- bixbyite indium(III) oxide [Ia-3], interstitial Zn atom (Zn_i), charge +2, no free-carrier scattering: HSE06 (partly with r²SCAN force constants) + T-matrix and Boltzmann transport (remark: the same calculation in r2SCAN missed its lab check on dopants that give free carriers; the defect's scattering is probably a little low; rough, as it's largely extrapolated to long waves) lattice thermal conductivity at 300 K (1e21 defects/cm³) 4.56 W/(m K)
- 3C-silicon carbide, Zn substituting for Si (Zn_Si), neutral, 2 unpaired electrons: HSE06 (partly with r²SCAN force constants) + T-matrix and Boltzmann transport (remark: the same calculation in r2SCAN missed its lab check; leaves out scattering by the defect's spin or reorientation; may not be converged in the phonon mesh; rough, as its spin state depends on the k-points) lattice thermal conductivity at 300 K (1e17 defects/cm³) 536 W/(m K), lattice thermal conductivity at 300 K (1e18 defects/cm³) 502 W/(m K), lattice thermal conductivity at 300 K (1e19 defects/cm³) 382 W/(m K), lattice thermal conductivity at 300 K (1e20 defects/cm³) 196 W/(m K)
- zinc-blende boron phosphide [F-43m], W substituting for B (W_B), charge +1, 2 unpaired electrons, no free-carrier scattering: r²SCAN + T-matrix and Boltzmann transport (remark: this method missed its lab check on dopants that give free carriers; leaves out scattering by the defect's spin or reorientation) lattice thermal conductivity at 300 K (1e17 defects/cm³) 465 W/(m K), lattice thermal conductivity at 300 K (1e18 defects/cm³) 429 W/(m K), lattice thermal conductivity at 300 K (1e19 defects/cm³) 294 W/(m K), lattice thermal conductivity at 300 K (1e20 defects/cm³) 106 W/(m K)
- zinc-blende gallium phosphide [F-43m], Sb substituting for Ga (Sb_Ga), neutral: r²SCAN + T-matrix and Boltzmann transport (remark: this method missed its lab check; rough, as it's largely extrapolated to long waves; its structure depends on the supercell's size) lattice thermal conductivity at 300 K (1e21 defects/cm³) 7.39 W/(m K)
- cubic gallium arsenide, Cr substituting for Ga (Cr_Ga), charge -1, 4 unpaired electrons, no free-carrier scattering, 1e20 defects/cm³: r²SCAN + T-matrix and Boltzmann transport (remark: this method missed its lab check on dopants that give free carriers; the defect's scattering is probably a little low; leaves out scattering by the defect's spin or reorientation; rough, as its electronic state depends on the k-points; sensitive to a small gap between the defect's levels) lattice thermal conductivity at 300 K (with only the defect's force-constant change) 15.9 W/(m K)
- wurtzite aluminum nitride, H substituting for N (H_N), neutral, H relaxed off the site, like an interstitial beside a vacancy, 1e20 defects/cm³, averaged over directions: r²SCAN + T-matrix and Boltzmann transport (remark: this method missed its lab check) lattice thermal conductivity at 300 K (free paths limited by boundaries to 20 nm) 27.7 W/(m K), lattice thermal conductivity at 300 K (free paths limited by boundaries to 100 nm) 53.8 W/(m K), lattice thermal conductivity at 300 K (free paths limited by boundaries to 1000 nm) 83.9 W/(m K)
- ZnInGaO4 (indium gallium zinc oxide) [R3m], Ca substituting for In (Ca_In), ordered model, charge -1, no free-carrier scattering, 1e20 defects/cm³: HSE06 (partly with r²SCAN force constants) + T-matrix and Boltzmann transport (remark: the same calculation in r2SCAN missed its lab check on dopants that give free carriers; the defect's scattering is probably a little low; the real, disordered material conducts heat much less well) lattice thermal conductivity at 300 K (perpendicular to c) 26.1 W/(m K), lattice thermal conductivity at 300 K (along c) 18.7 W/(m K)
- zinc-blende indium phosphide, interstitial Si atom (Si_i), charge +2, no free-carrier scattering, 1e20 defects/cm³: HSE06 (partly with r²SCAN force constants) + T-matrix and Boltzmann transport (remark: the same calculation in r2SCAN missed its lab check on dopants that give free carriers; the defect's scattering is probably a little low) lattice thermal conductivity at 300 K (free paths limited by boundaries to 20 nm) 3.43 W/(m K), lattice thermal conductivity at 300 K (free paths limited by boundaries to 100 nm) 7.10 W/(m K), lattice thermal conductivity at 300 K (free paths limited by boundaries to 1000 nm) 15.4 W/(m K)
- wurtzite gallium nitride, interstitial Ni atom (Ni_i), charge +2, 2 unpaired electrons, no free-carrier scattering, 1e20 defects/cm³, averaged over directions: PBEsol (partly with r²SCAN force constants) + T-matrix and Boltzmann transport (remark: the same calculation in r2SCAN missed its lab check on dopants that give free carriers; the defect's scattering is probably a little low; leaves out scattering by the defect's spin or reorientation) lattice thermal conductivity at 300 K (with only the defect's force-constant change, as if it had no mass) 114 W/(m K)
- diamond-cubic germanium, interstitial As atom (As_i), charge -1, no free-carrier scattering, 1e20 defects/cm³: HSE06 (partly with r²SCAN force constants) + T-matrix and Boltzmann transport (remark: the same calculation in r2SCAN missed its lab check on dopants that give free carriers; from a small supercell, whose images affect the defect strongly) lattice thermal conductivity at 300 K (with only the defect's force-constant change, as if it had no mass) 33.6 W/(m K)
- wurtzite ZnO [P63mc], Ta on Zn's site, charge +3, no free-carrier scattering, averaged over directions: HSE06 (partly with r²SCAN force constants) + T-matrix and Boltzmann transport (remark: the same calculation in r2SCAN missed its lab check on dopants that give free carriers; the defect's scattering is probably a little low) lattice thermal conductivity at 300 K (1e17 defects/cm³) 53.9 W/(m K), lattice thermal conductivity at 300 K (1e18 defects/cm³) 52.2 W/(m K), lattice thermal conductivity at 300 K (1e19 defects/cm³) 43.2 W/(m K), lattice thermal conductivity at 300 K (1e20 defects/cm³) 22.5 W/(m K), lattice thermal conductivity at 300 K (1e21 defects/cm³) 7.80 W/(m K)
- c-boron nitride, Be substituting for B (Be_B), charge -1, no free-carrier scattering: PBEsol (partly with r²SCAN force constants) + T-matrix and Boltzmann transport (remark: the same calculation in r2SCAN missed its lab check on dopants that give free carriers; the defect's scattering is probably a little low) lattice thermal conductivity at 300 K (1e17 defects/cm³) 869 W/(m K), lattice thermal conductivity at 300 K (1e18 defects/cm³) 867 W/(m K), lattice thermal conductivity at 300 K (1e19 defects/cm³) 853 W/(m K), lattice thermal conductivity at 300 K (1e20 defects/cm³) 743 W/(m K), lattice thermal conductivity at 300 K (1e21 defects/cm³) 431 W/(m K)
- cubic boron monoarsenide, Cu dopant on a B site, 1×10²⁰ cm⁻³ of defects in the -2 charge state, neglecting phonon-carrier scattering: PBEsol (partly with r²SCAN force constants) + T-matrix and Boltzmann transport (remark: the same calculation in r2SCAN missed its lab check on dopants that give free carriers) lattice thermal conductivity at 300 K (with only the defect's mass change) 275 W/(m K), lattice thermal conductivity at 300 K (with only the defect's force-constant change) 185 W/(m K)
- alpha-aluminum oxide [R-3c], interstitial Mg atom (Mg_i), charge +2, no free-carrier scattering, averaged over directions: r²SCAN + T-matrix and Boltzmann transport (remark: this method missed its lab check on dopants that give free carriers; the defect's scattering is probably a little low) lattice thermal conductivity at 300 K (1e17 defects/cm³) 39.5 W/(m K), lattice thermal conductivity at 300 K (1e18 defects/cm³) 39.4 W/(m K), lattice thermal conductivity at 300 K (1e19 defects/cm³) 38.5 W/(m K), lattice thermal conductivity at 300 K (1e20 defects/cm³) 32.4 W/(m K), lattice thermal conductivity at 300 K (1e21 defects/cm³) 19.1 W/(m K)
- beta-silicon nitride [P63/m], Nb substituting for Si (Nb_Si), charge +1, no free-carrier scattering, averaged over directions: PBEsol (partly with r²SCAN force constants) + T-matrix and Boltzmann transport (remark: the same calculation in r2SCAN missed its lab check on dopants that give free carriers; the defect's scattering is probably a little low; may not be converged in the phonon mesh; this method makes the pure crystal's conductivity far too high) lattice thermal conductivity at 300 K (1e17 defects/cm³) 162 W/(m K), lattice thermal conductivity at 300 K (1e18 defects/cm³) 157 W/(m K), lattice thermal conductivity at 300 K (1e19 defects/cm³) 128 W/(m K), lattice thermal conductivity at 300 K (1e20 defects/cm³) 64.1 W/(m K)
- MgO (magnesium oxide) [Fm-3m], Cr substituting for Mg (Cr_Mg), charge +1, 3 unpaired electrons, no free-carrier scattering, 1e20 defects/cm³: HSE06 (partly with r²SCAN force constants) + T-matrix and Boltzmann transport (remark: the same calculation in r2SCAN missed its lab check on dopants that give free carriers; the defect's scattering is probably a little low; leaves out scattering by the defect's spin or reorientation) lattice thermal conductivity at 300 K (free paths limited by boundaries to 20 nm) 18.4 W/(m K), lattice thermal conductivity at 300 K (free paths limited by boundaries to 100 nm) 30.0 W/(m K), lattice thermal conductivity at 300 K (free paths limited by boundaries to 1000 nm) 40.8 W/(m K)
- monoclinic gallium(III) oxide, Li substituting for Ga (Li_Ga), tetrahedral Ga site, charge -2, no free-carrier scattering, 1e20 defects/cm³, averaged over directions: HSE06 (partly with r²SCAN force constants) + T-matrix and Boltzmann transport (remark: the same calculation in r2SCAN missed its lab check on dopants that give free carriers; the defect's scattering is probably a little low; the change in the bonds probably reaches beyond the atoms calculated) lattice thermal conductivity at 300 K (with only the defect's force-constant change) 14.0 W/(m K)
- zinc-blende GeSi [F-43m], Au on Si's site, ordered model, charge -1, no free-carrier scattering, 1e20 defects/cm³: HSE06 (partly with r²SCAN force constants) + T-matrix and Boltzmann transport (remark: the same calculation in r2SCAN missed its lab check on dopants that give free carriers; rough, as its electronic state depends on the k-points; the real, disordered material conducts heat much less well; the force constants are rough) lattice thermal conductivity at 300 K (free paths limited by boundaries to 20 nm) 6.72 W/(m K), lattice thermal conductivity at 300 K (free paths limited by boundaries to 100 nm) 11.7 W/(m K), lattice thermal conductivity at 300 K (free paths limited by boundaries to 1000 nm) 16.4 W/(m K)
- rutile SnO2 [P42/mnm], Ga on Sn's site, charge -1, no free-carrier scattering, 1e20 defects/cm³, averaged over directions: PBEsol (partly with r²SCAN force constants) + T-matrix and Boltzmann transport (remark: the same calculation in r2SCAN missed its lab check on dopants that give free carriers) lattice thermal conductivity at 300 K (with only the defect's mass change) 36.0 W/(m K)
- zinc-blende aluminum arsenide [F-43m], W substituting for Al (W_Al), charge +1, 2 unpaired electrons, no free-carrier scattering, 1e20 defects/cm³: r²SCAN + T-matrix and Boltzmann transport (remark: this method missed its lab check on dopants that give free carriers; the defect's scattering is probably a little low; leaves out scattering by the defect's spin or reorientation) lattice thermal conductivity at 300 K (free paths limited by boundaries to 20 nm) 6.90 W/(m K), lattice thermal conductivity at 300 K (free paths limited by boundaries to 100 nm) 13.5 W/(m K), lattice thermal conductivity at 300 K (free paths limited by boundaries to 1000 nm) 21.1 W/(m K)
- C [Fd-3m], substitutional manganese impurity, defect charge -1, carrier-phonon scattering not included: HSE06 (partly with r²SCAN force constants) + T-matrix and Boltzmann transport (remark: the same calculation in r2SCAN missed its lab check on dopants that give free carriers; from a small supercell, whose images affect the defect strongly) lattice thermal conductivity at 300 K (1e17 defects/cm³) 2590 W/(m K), lattice thermal conductivity at 300 K (1e18 defects/cm³) 2410 W/(m K), lattice thermal conductivity at 300 K (1e19 defects/cm³) 1680 W/(m K), lattice thermal conductivity at 300 K (1e20 defects/cm³) 665 W/(m K)